Simulation summary

According to DFT (r2SCAN), orthorhombic La3Mg2Au3Tl [No. 38] has a nearest neighbours (Mg–Au) of 2.76 Å, a nearest neighbours (Au–Tl) of 3.04 Å and a nearest neighbours (La–Au) of 3.12 Å.
According to r²SCAN+rVV10, tetragonal Hg3CdS4 [No. 121] has a nearest neighbours (Cd–S) of 2.53 Å and a nearest neighbours (Hg–S) of 2.55 Å.
At the DFT (r2SCAN) level, zinc-blende ZnSe shows a nearest neighbours (Zn–Se) of 2.45 Å.
According to r²SCAN+rVV10, Na2B12I12 [P-1] has a nearest neighbours (B–B) of 1.78 Å, a nearest neighbours (B–I) of 2.16 Å and a nearest neighbours (Na–I) of 3.20 Å.
At the r²SCAN+rVV10 level, monoclinic Rh3Bi2Te2 [No. 12] shows a nearest neighbours (Rh–Te) of 2.56 Å and a nearest neighbours (Rh–Bi) of 2.67 Å.
According to r²SCAN+rVV10, triclinic C10H16Cl4CuN2 [No. 1] has a nearest neighbours (N–H) of 1.03 Å, a nearest neighbours (H–C) of 1.08 Å, a nearest neighbours (C–C) of 1.38 Å, a nearest neighbours (H–Cl) of 2.16 Å and a nearest neighbours (Cu–Cl) of 2.23 Å.
According to r²SCAN+rVV10, monoclinic Sn2Cl3F [No. 12] has a nearest neighbours (Sn–F) of 2.31 Å and a nearest neighbours (Sn–Cl) of 2.58 Å.
According to r²SCAN+rVV10, C12H10O2PbS2 [P21/c] has a nearest neighbours (H–O) of 0.98 Å, a nearest neighbours (H–C) of 1.08 Å, a nearest neighbours (C–O) of 1.37 Å, a nearest neighbours (C–C) of 1.39 Å, a nearest neighbours (C–S) of 1.77 Å and a nearest neighbours (Pb–S) of 3.01 Å.
At the DFT (r2SCAN) level, wurtsalt ZnZrN2 shows a nearest neighbours (Zn–N) of 1.93 Å and a nearest neighbours (Zr–N) of 2.13 Å.
At the DFT (r2SCAN) level, orthorhombic Ti3VC2 [No. 74] shows a nearest neighbours (V–C) of 2.02 Å and a nearest neighbours (Ti–C) of 2.09 Å.
According to DFT (r2SCAN), La2Si3O9 [P63/m] has a nearest neighbours (Si–O) of 1.61 Å and a nearest neighbours (La–O) of 2.39 Å.
At the r²SCAN+rVV10 level, rhombohedral PdGe2Te4 [No. 166] shows a nearest neighbours (Pd–Te) of 2.72 Å and a nearest neighbours (Ge–Te) of 2.76 Å.
According to r²SCAN+U, monoclinic CrTa2O6 [No. 14] has a nearest neighbours (Ta–O) of 1.95 Å and a nearest neighbours (Cr–O) of 2.05 Å.
At the r²SCAN+rVV10 level, monoclinic KNbOBr4 [No. 5] shows a nearest neighbours (Nb–O) of 1.76 Å, a nearest neighbours (Nb–Br) of 2.55 Å and a nearest neighbours (K–Br) of 3.30 Å.
At the DFT (r2SCAN) level, orthorhombic CaMgPt [No. 62] shows a nearest neighbours (Mg–Pt) of 2.72 Å and a nearest neighbours (Ca–Pt) of 3.05 Å.
At the r²SCAN+rVV10 level, stannite-type Cu2HgSnTe4 shows a nearest neighbours (Cu–Te) of 2.57 Å, a nearest neighbours (Sn–Te) of 2.80 Å and a nearest neighbours (Hg–Te) of 2.83 Å.